r²SCAN predicts that FeReB (Pnma) (spin polarisation off) has a calculated bandgap of 0.00 eV.

r2SCAN, of the electrons alone, at long wavelengths gives KGe5As5P2 (P2_1/c) a refractive index anisotropy (Δn) of 0.904 and a RI of 3.016.

r²SCAN predicts that TlHClF (Ima2) has a net magnetization of 0.00 Bohr magnetons per atom.

r2SCAN+U, averaged at 300 K gives RhFeLa2O6 (R-3) a direction-averaged hole mass of 2.59 m₀.